DFT results

Compound & Space group & Case & measured & Theory & Remark & Result \\
\hline
HfTiV2Si8 & #8 & - & - & PBE & - & E_f -0.40 eV per atom \\
zinc silicon nitride & #160 & -1.2% biaxial strain in the (0001) plane, indexed on the ordered cell & - & PBEsol & - & calculated largest energy gap near the Fermi level 0.816 eV; calculated HOMO-LUMO energy gap ΔE_HL 0.816 eV \\
theta-tantalum nitride & #187 & neutral Ta vacancy (V_Ta), 36 atoms per supercell & - & rev-vdW-DF2 & - & density of states within about 0.4 eV of the Fermi energy 0.192 states/eV per atom \\
TiNbGe4 & #38 & neutral C at an interstitial site (C_i), relative to the pure elements, supercell of 30 atoms & - & PBE & - & formation energy E_f 2.58 eV \\
germanium selenide & - & Cu-for-Ge substitution (Cu_Ge) in a sheet, 1-in-16 replacement & - & revPBE & - & calculated largest energy gap near the Fermi level 0.900 eV; calculated HOMO-LUMO energy gap ΔE_HL 0.000 eV \\
YSc2N3 & Immm & (001) surface, 14.7 Å film & - & PBE & doubtful: it includes the strain energy of another functional's geometry & γ_surf 2.87 J/m² \\
GeBi2Te4 & #166 & neutral Bi on the Te site (Bi_Te) (3-fold site), 28 atoms per supercell & - & rVV10 & - & average outward displacement of the defect's nearest neighbors -0.107 Å; maximum host-atom displacement Δr_max 0.127 Å \\
ordered Ga0.2Al0.8P (100) surface & #82 & 13.0 Å thick film & - & MS2 & - & valence band maximum below the vacuum level 5.74 eV \\
cubic indium arsenide & #216 & Pb-for-In substitution (Pb_In), 1-in-16 replacement & - & PBEsol & - & a-axis lattice constant 6.120 Å; doped-site bond distance d_avg, averaged over the 4 nearest neighbours 2.774 Å; volumetric strain based on volume per atom 1.409 % \\
BaZrAg2Sb4 & #99 & Sc-for-Zr substitution (Sc_Zr), 1-in-4 replacement & - & LDA & doubtful & density of states within about 0.4 eV of the Fermi energy 0.396 states/eV per atom \\
rutile tin dioxide (110) surface & #136 & 10.2 Å thick film & SnO2 (P42/mnm): electron affinity = 4.5 eV & HSE06@PBE & - & electron affinity χ 6.53 eV \\
lithium orthogermanate & #63 & - & - & AM05 & - & calculated largest energy gap near the Fermi level 4.255 eV; calculated HOMO-LUMO energy gap ΔE_HL 4.255 eV \\